First-principles data

Within LC-ωPBE + transition-state theory with a kT/h prefactor, a Ge dangling bond (backed by two Si and one Ge) near the interface of SiO2 on relaxed Si0.25Ge0.75(001) (0.9 Å into the Si0.25Ge0.75 from interface 1, total charge 0, reaction: Ge• + HF → Ge-F + H) (remark: one path at one site in one model; the released atom ends up bonded, not free; an end point may not be fully relaxed; the products have a lower arrangement; not checked against measurements) is found to have a decadic logarithm of the ZPVE-corrected rate constant of the reverse reaction in s⁻¹ at 125 °C of -0.6 and a decadic logarithm of the ZPVE-corrected rate constant of the reverse reaction in s⁻¹ at 400 °C of 5.2.

Ga dissolved in WC (#187) (rich limits set by the pure elements or spontaneous vacancies, ignoring other compounds) was studied in r²SCAN (remark: not checked against measurements), where its W-rich equilibrium activation enthalpy of interstitial diffusion, with its most stable site as the zero of energy equals 5.50 eV and its C-rich equilibrium activation enthalpy of interstitial diffusion, with its most stable site as the zero of energy equals 5.96 eV.